Computed values

Formula	System	Functional	Remark	Result
restructured amorphous Si3N4 with fluorine and NH	one impact of a neutral 15 eV Ar atom, normal incidence at 0 K, aimed 0.1 Å off the highest Si, the path missing an F 0.6 Å above the top by 0.69 Å and an Si 0.8 Å below the top by 0.10 Å, z measured downward from the host's highest atom, negative above it	r2SCAN molecular dynamics	one trajectory, not a mean; a learned potential made the glass	projectile depth after 1.3 fs -3.79 angstrom; projectile depth after 8.8 fs -3.15 angstrom; projectile depth after 16.3 fs -2.52 angstrom; projectile depth after 23.8 fs -1.98 angstrom; projectile depth after 25.3 fs -1.89 angstrom; projectile depth after 38.8 fs -1.35 angstrom
free sheet of graphene	one impact of a neutral 15 eV Ar atom, incident along the normal, on a line that passes 1.10 Å from C at the top and 1.11 Å from C at the top, slab at 0 K, depths below the host's highest atom, negative above it	r2SCAN molecular dynamics	one trajectory, not a mean	projectile depth after 86.9 fs -2.33 angstrom